compound; symmetry; method; formation energy [eV per atom]
SnAuAgIn; I-4m2; RPA@r²SCAN; 0.01